DFT-PBEsol run on Mo4Si2CN (P-3m1) finished: bulk modulus B_0 = 210 GPa
HISS run on Rh2Cu3 (I4/mmm), under an applied pressure of 4 GPa (remark: doubtful: it relaxed to a cell whose proportions differ from the given one's by over 8%) finished: calculated band gap = 0.00 eV
DFT-PBEsol run on In4GeS3 (I4/mmm), +2% uniaxial strain along [100], other dimensions held finished: lowest ω_opt(Γ) (< 0 if imaginary) = 39.45 cm-1
MS2 run on BaSrSc4S4Se4 (C222) finished: hole effective mass m_h* harmonically averaged over directions = 1.649 m₀
DFT (LDA) run on Ti3MoCu2 (P-3m1) finished: DOS near E_F (about ±0.2 eV) = 1.113 states/eV per atom
DFT-HSE06 run on Y4RuNi3 (P4/mmm) finished: calculated band gap = 0.00 eV
DFT-PBEsol run on BaRh2GaAs (I4mm), +1% biaxial strain in the (100) plane, other dimensions held finished: calculated band gap = 0.00 eV
DFT-PBEsol run on YCu3Si2 (Cmmm) finished: formation energy = -0.44 eV per atom
SevenNet-0 (machine-learned potential) run on GaPOS3 (P1) finished: volume = 21.6 A^3/atom
DFT-r2SCAN run on SrFe2PAs (I4mm) finished: volume = 17.2 A^3/atom
DFT-HSE06 run on CdAlBiSe (R3m) finished: calculated band gap = 0.36 eV
DFT-PBEsol run on TaNbPt2 (C2/m) finished: lowest ω_opt(Γ) (< 0 if imaginary) = 79.93 cm-1
PET-OMat-S (machine-learned potential) run on Cu (Fm-3m), +1% biaxial strain in the (110) plane finished: strain energy = 1.765 meV per atom, average in-plane stress (tensile positive) = 2.374 GPa
MACE-MPA-0 (machine-learned potential) run on BaSr2Sc3Sn3H3 (R32) finished: volume = 24.2 A^3/atom
HSE06+D3(BJ) run on ordered Hf0.5Zr0.5SeTe (Cm), (100)-plane biaxial strain: +3% finished: volume = 27.2 A^3/atom
DFT-PBEsol run on BaMg3 (Pmmm) finished: cell parameter a = 3.632 Å, unit cell dimension b = 3.716 Å, lattice parameter c = 8.770 Å, crystal density = 2.950 g/cm^3, avg. NN distance r_NN = 3.251 Å